Computed values

a-InGaZnO₄, O atom (bonded to 3 In and 1 Zn; 3.75 Å from the defect) at interstitial H (charge +1; as a hydroxyl; nearest metals In at 2.5 Å, Ga at 2.6 Å, Ga at 2.7 Å, Zn at 2.7 Å and In at 3.0 Å) | r2SCAN meta-GGA (remark: such values missed their lab check; a learned potential made the glass) | quadrupole coupling C_Q of ¹⁷O: 2.11 MHz | field-gradient asymmetry η: 0.32